DFT results

With HSE06 ΔSCF on r2SCAN geometries, we obtain for Ga on Zn's site next to a vacancy of In in InGaZnO4 (P2/m) (Ga and Zn ordered in rows, charge -2, on the In site with 6 O at 2.15 to 2.21 Å, atom: O with 1 Ga at 1.82 Å and 2 In at 2.11 Å, 1.8 Å from the defect) (remark: such values missed their lab check) a ΔEB(O 1s) relative to the same site in the perfect lattice of -0.90 eV and an O 1s core-level binding energy shift relative to the average over O sites in the perfect crystal of -1.13 eV.